Simulation summary

amorphous InGaZnO4, O atom (bonded to 1 Ga and 2 Zn; 2.90 Å from the defect) at an O vacancy holding one H (charge -1; as H on metal; the missing O was bonded to 2 Ga and 1 Zn; nearest metals Zn at 1.6 Å, Ga at 1.8 Å, Ga at 1.9 Å, Zn at 3.2 Å and In at 3.3 Å) / r2SCAN meta-GGA (remark: such values missed their lab check; a learned potential made the glass; it may ionize in a larger cell; metals trap two of the electrons, and in HSE06 such forms are almost never as stable as charge +1) / NQCC C_Q for ¹⁷O: 3.84 MHz / electric field gradient asymmetry parameter: 0.17
aqueous Ge-O scission with H3PO4 as the etching species (Ge(OH)F2-OGe(OH)3 cluster for GeO2), 3 additional explicit water molecules, 1 M etchant, associative mechanism / r2SCAN-D4/SMD//B3LYP-D4 (remark: this method missed its lab check) / Gibbs energy ΔG at 25 °C of the third intermediate (an adduct) referenced to infinitely separated reactants: -17.6 kJ/mol / ΔG(INT4) vs. separated reactants (adduct, 25 °C): -10.2 kJ/mol / ΔG(TS5, Ge-O breaking) at 25 °C relative to separated reactants: -5.5 kJ/mol / ΔGPC relative to isolated reactants (T = 25 °C): -13.1 kJ/mol
initially bare Cu(100), after adsorbing 11.8 Cl per nm², reaction Cl(g) → Cl(surface), 1.01 nm² cell / RPBE//r2SCAN+rVV10 (remark: r2SCAN+rVV10 missed its lab check; a rebuilt layer, which a real surface needn't reach) / ΔEr averaged over coverage from 0 to this value: -2.52 eV
Bi single atom + 2 V_S2 (adjacent columns) in free-standing 1H-WS2 monolayer / RPBE on r2SCAN+rVV10 geometries (remark: the same calculation in r2SCAN+rVV10 missed its lab check) / ETS − E_free atom for penetration through the sheet: 3.35 eV / energy relative to an adatom on the pristine sheet at the transition state for passing through: 3.28 eV